We ran HSE06 hybrid DFT on an In vacancy near the interface of Al2O3 on As-terminated In0.5Ga0.5As(001) (8.4 Å into the In0.5Ga0.5As from interface 2, the lower As-terminated (001) face of In0.5Ga0.5As against Al2O3, at a site bonded to 4 As) (remark: one site in one model; the defect moves or rebonds away from this site; not converged with the cell's size; this method missed its lab check) and found that its transition level above valence band of In0.5Ga0.5As (+3/+1) is 0.09 eV, its transition level below conduction band of In0.5Ga0.5As (+3/+1) is 0.43 eV, its transition level above valence band of amorphous Al2O3 (+3/+1) is 3.68 eV, its transition level below conduction band of amorphous Al2O3 (+3/+1) is 1.76 eV, its transition level above valence band of In0.5Ga0.5As (+1/-2) is 0.42 eV and its transition level below conduction band of In0.5Ga0.5As (+1/-2) is 0.10 eV.